| Crystal | Space group | System | Functional | Remark | Result |
|---|---|---|---|---|---|
| NbAl3 | P4/mmm | - | DFT-r2SCAN | - | Debye temperature Θ_D from the average sound velocity 407.3 K |
| Mg₂Zn₂SeTe₃ | No. 115 | - | r²SCAN0 | - | theoretical E_g^dir 3.563 eV |
| Ti₂VAl₂ | No. 38 | - | AM05 | doubtful: it includes the strain energy of another functional's geometry | formation energy from the elements -0.25 eV/atom |
| NiAgCu₂ | No. 119 | - | EAM (force field) | - | atomic volume 13.3 Å3/atom |
| Nb₂AuC | No. 194 | - | DFT-r2SCAN | - | ρ(300 K) 20.5 uOhm cm |
| LiYPdSi | No. 216 | - | DFT-PBEsol | - | formation energy from the elements -0.74 eV/atom |
| CoAu₂CuSn₂ | No. 71 | +1.5% uniaxial strain along [100] | DFT-HSE06 | not the ground state | magnetic moment per atom 0.32 Bohr magnetons per atom |
| PtIn₆ | No. 123 | - | DFT-HSE06 | doubtful: it includes the strain energy of another functional's geometry | formation energy from the elements -0.20 eV/atom |